Simulation summary

Calculations on neutral selenium on the platinum site (next to 6 S) in PtSSe (P3m1) (cell size N_atoms = 36) with rev-vdW-DF2 yield a DOS within ~0.4 eV of E_F of 0.248 states/eV per atom.